formula & symmetry & case & functional & remark & result & experiment \\
\hline
B20 NiSi & P213 & neutral C interstitial, 32-atom cell & r2SCAN meta-GGA & - & mean density of states in a window of roughly ±0.4 eV centred on E$_F$ 0.306 states/eV per atom & - \\
MgZnSe$_2$ (magnesium zinc selenide) & R3m & (11-20)-oriented surface, slab thickness = 8.2 Å & RPBE & doubtful: it includes the strain energy of another functional's geometry & surface energy per unit area 0.26 J/m² & - \\
2H-TaS$_2$ & - & sheet, N = 3 layers & PBE+D3(BJ) & - & energy of cleavage 0.55 J/m² & - \\
HgZnSSe & P3m1 & - & r2SCAN meta-GGA & - & volume per atom 24.4 Å³/atom & - \\
LiZnPTe$_2$Se$_2$ & C2 & - & r2SCAN meta-GGA & - & electron effective mass m* 0.69 m₀ & - \\
valentinite (Sb$_2$O$_3$) & - & (001)-oriented surface, slab thickness = 8.1 Å & DFT (PBEsol) & - & surface energy per unit area 0.78 J/m² & - \\
α-quartz SiO$_2$ & - & - & DFT (PBE) & - & low-frequency dielectric constant 4.6 & static permittivity 4.6 (quartz, 298 K, at 1 MHz) \\
LiAg$_3$Cl$_4$ (lithium silver chloride) & C2/m & (100)-oriented surface, slab thickness = 12.8 Å & DFT (PBE) & - & surface energy per unit area 0.21 J/m² & - \\